When wurtzite-structure AlN containing 12.5 at.% calcium and 12.5 at.% hafnium relative to total cations (stress-free, single Al₃₆Ca₆Hf₆N₄₈ special quasirandom structure, lowest-barrier path found without constraints for polarization reversal in 48 formula units) is calculated with r²SCAN (remark: not checked against measurements), the transition-state energy for polarization switching, relative to the initial polar state is 59.3 meV per formula unit. We ran HSE06 on r²SCAN+rVV10 geometries on wurtzite-structure AlN containing 4.17 at.% zinc and 2.08 at.% tantalum relative to total cations (zero stress, one Al₄₅Zn₂TaN₄₈ SQS supercell, coherent switching path through the planar layered-hexagonal structure) (remark: not checked against measurements) and found that its transition-state energy for polarization switching, relative to the initial polar state is 210.0 meV per formula unit. We ran HSE06 on r²SCAN+rVV10 geometries on polar orthorhombic HfO₂ (space group 29) with a cation-site Ti fraction of 6.25% (σ = 0, Hf₃₀Ti₂O₆₄ SQS (one configuration), homogeneous P reversal through Pbcm, O anions traversing the metal planes) (remark: not checked against measurements) and found that its transition-state energy for polarization switching, relative to the initial polar state is 181.4 meV per formula unit. When Hf₀.₅Zr₀.₅O₂ (polar orthorhombic, No. 29) doped with Lu and Nb on 12.5% and 12.5% of the cation sites respectively (mechanically free, single SQS configuration Hf₁₂Zr₁₂Lu₄Nb₄O₆₄, uniform polarization flip, spacer layers turn polar and polar layers turn into spacers) is calculated with PBEsol (remark: not checked against measurements; another path to the same state is lower), the transition-state energy for polarization switching, relative to the initial polar state is 76.6 meV per formula unit. When the polar Pca2₁ phase of Hf₀.₅Zr₀.₅O₂ with 6.25 cat.% Nb and N on 3.12% of anion sites (zero stress, single Hf₁₅Zr₁₅Nb₂O₆₂N₂ SQS, homogeneous polarization switching via the tetragonal phase) is calculated with HSE06 on r²SCAN+rVV10 geometries (remark: not checked against measurements), the transition-state energy for polarization switching, relative to the initial polar state is 49.4 meV per formula unit. We ran r²SCAN on wz-GaN with a cation-site La concentration of 16.7% ((0001) thin film, -2% epitaxial strain, one Ga₄₀La₈N₄₈ SQS supercell, lowest unconstrained path found for ferroelectric switching of 48 f.u.) (remark: not checked against measurements) and found that its transition-state energy for polarization switching, relative to the initial polar state is 67.8 meV per formula unit. When wurtzite-structure AlN containing 16.7 at.% magnesium and 8.33 at.% tantalum relative to total cations ((0001)-oriented film at -2% epitaxial strain, biaxial, one Al₃₆Mg₈Ta₄N₄₈ special quasirandom structure, uniform switching through the hexagonal layered (h-BN-type) phase) is calculated with LDA (remark: not checked against measurements), the transition-state energy for polarization switching, relative to the initial polar state is 444.3 meV per formula unit, the ΔE(reversed − initial), same dopant site occupancy is 6.3 meV per formula unit and the spontaneous polarisation along c, taken as half the switched charge is 138.7 μC cm⁻². When polar orthorhombic (Pca21) Hf0.5Zr0.5O2 with Y on 6.25% of the cation sites and F on 3.12% of the anion sites (stress-free, one quasi-random Hf15Zr15Y2O62F2 cell, uniform polarization reversal with the polar and spacer layers swapping roles) is calculated with HSE06 on r²SCAN+rVV10 geometries (remark: not checked against measurements), the transition-state energy for polarization switching, relative to the initial polar state is 69.6 meV per formula unit. When Sc-doped polar orthorhombic ZrO₂ (Pca2₁) with Sc on 6.25% of cation sites and charge-compensating vacancies on 1.56% of O sites ((001) film with εxx = εyy = +1% in the film plane, one Zr₃₀Sc₂O₆₃ SQS supercell, all polar units switched together via the tetragonal phase) is calculated with r²SCAN+rVV10 (remark: not checked against measurements), the transition-state energy for polarization switching, relative to the initial polar state is 32.4 meV per formula unit, the ΔE(reversed − initial), same dopant site occupancy is 4.4 meV per formula unit and the spontaneous polarisation along c, taken as half the switched charge is 46.3 μC cm⁻². When La-doped polar orthorhombic Hf₀.₅Zr₀.₅O₂ (Pca2₁) with La on 6.25% of cation sites and charge-compensating vacancies on 1.56% of O sites ((111) thin film, -3% epitaxial strain, one Hf₁₅Zr₁₅La₂O₆₃ SQS supercell, lowest unconstrained path found for ferroelectric switching of 32 f.u.) is calculated with r²SCAN+rVV10 (remark: not checked against measurements), the transition-state energy for polarization switching, relative to the initial polar state is 27.3 meV per formula unit. When polar orthorhombic (Pca21) Hf0.5Zr0.5O2 with In on 12.5% of the cation sites and Nb on 12.5% of the cation sites (stress-free, one quasi-random Hf12Zr12In4Nb4O64 cell, uniform polarization reversal through the tetragonal structure) is calculated with PBEsol (remark: not checked against measurements), the transition-state energy for polarization switching, relative to the initial polar state is 48.4 meV per formula unit, the ΔE(reversed − initial), same dopant site occupancy is -0.8 meV per formula unit and the spontaneous polarisation along c, taken as half the switched charge is 53.4 μC cm⁻². We ran PBEsol on wurtzite-structure GaN containing 33.3 at.% calcium and 16.7 at.% tantalum relative to total cations (stress-free, single Ga₂₄Ca₁₆Ta₈N₄₈ special quasirandom structure, lowest-barrier path found without constraints for polarization reversal in 48 formula units) (remark: not checked against measurements) and found that its transition-state energy for polarization switching, relative to the initial polar state is 26.6 meV per formula unit. We ran r²SCAN+rVV10 on gadolinium- and gallium-doped Pca2_1 ZrO₂ with the two dopants on 3.12% and 3.12% of the cation sites respectively and 1.56% of the O sites vacant for charge compensation (stress-free, single Zr₃₀GdGaO₆₃ special quasirandom structure, lowest-barrier path found without constraints for polarization reversal in 32 formula units) (remark: not checked against measurements; its saddle is one of uniform reversal) and found that its transition-state energy for polarization switching, relative to the initial polar state is 20.6 meV per formula unit. We ran LDA on layer-ordered wurtzite AlN with B on 16.7% of cation sites, all in every second (0001) cation layer (no applied stress, Al₄₀B₈N₄₈ supercell, polarity inversion in 48 f.u. via the lowest-energy unconstrained route found) (remark: not checked against measurements) and found that its transition-state energy for polarization switching, relative to the initial polar state is 87.2 meV per formula unit. When wz-AlN with a cation-site In concentration of 33.3% ((0001)-oriented film at -3% epitaxial strain, biaxial, one Al₃₂In₁₆N₄₈ special quasirandom structure, uniform switching through the hexagonal layered (h-BN-type) phase) is calculated with PBEsol (remark: not checked against measurements), the transition-state energy for polarization switching, relative to the initial polar state is 658.4 meV per formula unit, the ΔE(reversed − initial), same dopant site occupancy is -0.2 meV per formula unit and the spontaneous polarisation along c, taken as half the switched charge is 139.8 μC cm⁻². We ran r²SCAN on Sc-doped polar orthorhombic HfO₂ (Pca2₁) with Sc on 6.25% of cation sites and charge-compensating vacancies on 1.56% of O sites ((001) thin film, -3% epitaxial strain, one Hf₃₀Sc₂O₆₃ SQS supercell, lowest unconstrained path found for ferroelectric switching of 32 f.u.) (remark: not checked against measurements; the path passes a structure below both polar states) and found that its transition-state energy for polarization switching, relative to the initial polar state is 25.4 meV per formula unit.